## Ce-doped polar orthorhombic ZrO2 (Pca2₁) with Ce on 6.25% of cation sites, stress-free, one quasi-random Zr30Ce2O64 cell
DFT-PBEsol results
remark: not checked against measurements
isotropic aggregate bulk modulus, (KV + KR)/2: 206 GPa
G_VRH: 99 GPa

## Ce-doped polar orthorhombic (Pca2_1) HfO2 with Ce on 12.5% of cation sites, the dopants filling adjacent cation planes normal to the polar phase's c axis in turn, stress-free, Hf28Ce4O64 cell
DFT (LDA) results
remark: not checked against measurements
isotropic aggregate bulk modulus, (KV + KR)/2: 233 GPa
G_VRH: 108 GPa

## tetragonal (P42/nmc) ZrO2 with La on 6.25% of the cation sites and Nb on 6.25% of the cation sites, stress-free, one quasi-random Zr28La2Nb2O64 cell
r2SCAN+rVV10 results
remark: not checked against measurements
isotropic aggregate bulk modulus, (KV + KR)/2: 187 GPa
G_VRH: 59 GPa

## ZrO2 (polar orthorhombic, No. 29) doped with La on 6.25% of cation sites and H on 3.12% of anion sites, stress-free, one quasi-random Zr30La2O62H2 cell
DFT (LDA) results
remark: not checked against measurements
isotropic aggregate bulk modulus, (KV + KR)/2: 211 GPa
G_VRH: 101 GPa

## cerium-doped tetragonal-phase Hf0.25Zr0.75O2 (P42/nmc), doping level 3.12% of cation sites, stress-free, one quasi-random Zr24Hf7CeO64 cell
r2SCAN+rVV10 results
remark: not checked against measurements
isotropic aggregate bulk modulus, (KV + KR)/2: 196 GPa
G_VRH: 76 GPa

## Mg+Mo co-substituted ZrO2 with the tetragonal P42/nmc structure (cation-site fractions: 3.12% Mg, 3.12% Mo), stress-free, one quasi-random Zr30MgMoO64 cell
r2SCAN+rVV10 results
remark: not checked against measurements
isotropic aggregate bulk modulus, (KV + KR)/2: 190 GPa
G_VRH: 66 GPa

## europium-doped Hf0.5Zr0.5O2 in the polar Pca2_1 phase, Eu on 6.25% of cation sites with compensating V_O on 1.56% of O sites, stress-free, one quasi-random Hf15Zr15Eu2O63 cell
DFT-r2SCAN results
remark: not checked against measurements
isotropic aggregate bulk modulus, (KV + KR)/2: 203 GPa
G_VRH: 101 GPa

## HfO2:(Al,Nb) in the polar Pca2₁ phase, on 3.12% and 3.12% of cation sites respectively, stress-free, one quasi-random Hf30AlNbO64 cell
DFT (LDA) results
remark: not checked against measurements
isotropic aggregate bulk modulus, (KV + KR)/2: 230 GPa
G_VRH: 116 GPa

## Ge-doped polar orthorhombic Hf0.5Zr0.5O2 (Pca2₁) with Ge on 9.38% of cation sites, stress-free, one quasi-random Zr15Hf14Ge3O64 cell
DFT-PBEsol results
remark: not checked against measurements; uncertain, as one strain is very soft
isotropic aggregate bulk modulus, (KV + KR)/2: 190 GPa
G_VRH: 86 GPa

## Hf0.5Zr0.5O2:(Sc,Ta) in the polar Pca2₁ phase, on 12.5% and 12.5% of cation sites respectively, stress-free, one quasi-random Hf12Zr12Sc4Ta4O64 cell
DFT (LDA) results
remark: not checked against measurements
isotropic aggregate bulk modulus, (KV + KR)/2: 224 GPa
G_VRH: 113 GPa

## polar orthorhombic (Pca21) ZrO2 with La on 6.25% of the cation sites and compensating vacancies on 1.56% of the O sites, with the dopants filling adjacent cation planes in turn, normal to the polar phase's b axis, stress-free, Zr30La2O63 cell
DFT-PBEsol results
remark: not checked against measurements
isotropic aggregate bulk modulus, (KV + KR)/2: 194 GPa
G_VRH: 93 GPa

## lead-doped ZrO2 in the polar Pca2_1 phase, Pb on 3.12% of cation sites with compensating V_O on 1.56% of O sites, stress-free, one quasi-random Zr31PbO63 cell
DFT-r2SCAN results
remark: not checked against measurements
isotropic aggregate bulk modulus, (KV + KR)/2: 192 GPa
G_VRH: 100 GPa

## Gd–Ge co-doped polar o-phase ZrO2 (Pca2_1) with Gd on 6.25% and Ge on 3.12% of cation sites, compensated by vacancies on 1.56% of O sites, stress-free, one quasi-random Zr29Gd2GeO63 cell
DFT-PBEsol results
remark: not checked against measurements
isotropic aggregate bulk modulus, (KV + KR)/2: 191 GPa
G_VRH: 82 GPa

## tetragonal (P42/nmc) ZrO2 with Ti on 37.5% of the cation sites, stress-free, one quasi-random Zr20Ti12O64 cell
r2SCAN+rVV10 results
remark: not checked against measurements; the tetragonal cell is distorted, and is tetragonal only on average
isotropic aggregate bulk modulus, (KV + KR)/2: 184 GPa
G_VRH: 60 GPa

## Al–Ti co-doped polar o-phase Hf0.5Zr0.5O2 (Pca2_1) with Al on 12.5% and Ti on 6.25% of cation sites, compensated by vacancies on 3.12% of O sites, stress-free, one quasi-random Hf13Zr13Al4Ti2O62 cell
DFT-HSE06 results
remark: not checked against measurements; the polar phase is strongly distorted; a more distorted form of the stress-free polar phase is lower; uncertain, as one strain is very soft
isotropic aggregate bulk modulus, (KV + KR)/2: 99 GPa
G_VRH: 62 GPa

## polar orthorhombic (Pca21) Hf0.25Zr0.75O2 with Ge on 3.12% of the cation sites, stress-free, one quasi-random Zr24Hf7GeO64 cell
DFT-r2SCAN results
remark: not checked against measurements
isotropic aggregate bulk modulus, (KV + KR)/2: 198 GPa
G_VRH: 102 GPa